{"compound": "tetragonal Al4Ir5Nb", "space_group": "P4/mmm", "method": "r2SCAN", "CIELAB lightness L*": 74, "CIELAB a* (+ red, − green)": 5, "CIE b*": 4, "CIE 1976 a,b chroma": 6}
{"compound": "hexagonal YbC6", "space_group": "P6_3/mmc", "method": "r2SCAN", "ε1 at 633 nm": -10, "ε″(633 nm)": 4.8}